DFT results

compound	space group	case	theory	remark	result
diamond-cubic Ge	Fd-3m	B on Ge's site next to S on Ge's site, at the measured lattice, charge 0, spin 1/2, about Cs symmetry	DD-PBE0 on HSE06 geometries	-	total boron spin population 0.02 electrons; total germanium spin population 0.88 electrons; total sulfur spin population 0.11 electrons
h-BN	#194	nearest-neighbor C(N)–H(i) pair, spin-1/2 defect with charge -1, symmetry close to C3v, in the experimental host lattice	PBEsol on HSE06 geometries	this charge is never the stable one	total boron spin population 0.67 electrons; total carbon spin population 0.06 electrons; total hydrogen spin population 0.17 electrons; total nitrogen spin population 0.10 electrons
4H-SiC	P63mc	B on Si's site next to Mg on Si's site, 4H polytype, charge +1, spin 1, on the quasi-cubic site of Si and the quasi-cubic site of Si, about C1 symmetry	PBEsol on HSE06 geometries	-	total boron spin population 0.00 electrons; total carbon spin population 1.77 electrons; total magnesium spin population 0.08 electrons; total silicon spin population 0.15 electrons
wurtzite GaN	#186	nearest-neighbor B(Ga)–Mg(Ga) pair, 0 charge state, S = 1/2, symmetry close to C1	HSE06 hybrid DFT	-	total boron spin population 0.00 electrons; total gallium spin population -0.01 electrons; total magnesium spin population 0.00 electrons; total nitrogen spin population 1.01 electrons
zincblende SiGe	-	nearest-neighbor B(Si)–F(i) pair, ordered alloy, q = -1, S = 1/2, approximately C_3v symmetry	r²SCAN on HSE06 geometries	this charge is never the stable one; probably depends on the cell's size	total boron spin population 0.01 electrons; total fluorine spin population 0.03 electrons; total germanium spin population 0.55 electrons; total silicon spin population 0.41 electrons
MgO	#225	nearest-neighbor B(Mg)–N(O) pair, net charge -1, electron spin 1/2, roughly Cs local symmetry	r²SCAN on HSE06 geometries	this charge is never the stable one	total boron spin population 0.67 electrons; total magnesium spin population 0.05 electrons; total nitrogen spin population 0.04 electrons; total oxygen spin population 0.24 electrons